DFT results

hexagonal cadmium selenide, point defect $\mathrm{Ag_{i}}$; r2SCAN+rVV10 with HSE06 band edges + a hydrogenic model with r2SCAN's band mass (remark: a lower state may be missing; spin-orbit coupling matters here, and is left out; less sure for a partly filled d or f shell); charge-state transition level (0/+) referenced to the VBM 1.57 eV; charge-state transition level (0/+) under the CBM 0.02 eV
low quartz (silica), $\mathrm{Cu_{i}}$-$\mathrm{Hf_{Si}}$ pair, lowest-energy structure taken separately for each charge; DD-r2SCAN (remark: not checked against measurements); charge-state transition level (+/2+) referenced to the VBM 3.62 eV; pressure coefficient of the (+2/+1) transition level relative to the valence band maximum 83 meV/GPa; d[E$_C$ − ε(+2/+1)]/dP 46 meV/GPa
ZrSiO4 (space group I41/amd), Cr on Zr's site; DD-RSH-CAM (remark: a charge may not be stable; less sure for a partly filled d or f shell; this method missed its lab check); charge-state transition level (2-/-) referenced to the VBM 5.07 eV; charge-state transition level (2-/-) under the CBM 2.92 eV
wurtzite BeO (space group P63mc), Fe on Be's site; r2SCAN with HSE06 band edges (remark: less sure for a partly filled d or f shell; an unsure finite-size correction; the host's gap may be too narrow; this method missed its lab check); charge-state transition level (3-/2-) referenced to the VBM 9.17 eV; charge-state transition level (3-/2-) under the CBM 0.39 eV